Crystal & Space group & Functional & Result \\
\hline
Mo$_{2}$ZrO$_{6}$ & P2$_{1}$/c & r2SCAN meta-GGA & V/N 11.6 Å³ per atom \\
NiBi$_{3}$O$_{6}$ & P1 & r²SCAN+U+rVV10 & ρ 8.60 g/cm³; energy relative to competing phases 41 meV atom⁻¹ \\
Fe$_{2}$ReYB$_{2}$ & R$\bar{3}$m & r²SCAN, under hydrostatic pressure & bulk modulus K under hydrostatic loading 162 GPa \\
Fe$_{2}$MnF$_{8}$ & Fmmm & r²SCAN+U & ρ 3.55 g/cm³; energy relative to competing phases 27 meV atom⁻¹ \\
CoAgCaF$_{6}$ & C2/c & r²SCAN+U & V/N 14.1 Å³ per atom \\
MoCoF$_{7}$ & Imma & r²SCAN+U+rVV10 & formation enthalpy -2.50 eV atom⁻¹ \\
OsPdS$_{3}$ & Pna2$_{1}$ & r²SCAN+rVV10 & ρ 8.10 g/cm³; energy relative to competing phases 220 meV atom⁻¹; E$_{coh}$ 4.74 eV atom⁻¹; DOS at the Fermi level 0.27 per eV per atom \\
CsCl-type PdCa & Pm$\bar{3}$m & r2SCAN meta-GGA & V/N 21.5 Å³ per atom \\
Nb$_{3}$TiC$_{4}$ & Cmmm & r2SCAN meta-GGA & V/N 11.0 Å³ per atom \\
HgGe$_{2}$Bi$_{2}$ & P1 & r²SCAN+rVV10 & V/N 29.4 Å³ per atom \\
ZnFe4SiO8 & Imm2 & r²SCAN+U & formation enthalpy -1.87 eV atom⁻¹ \\
BiSe$_{3}$ & P$\bar{3}$1m & r²SCAN+D4 & shear modulus 9 GPa; Young's modulus (Y) 23 GPa \\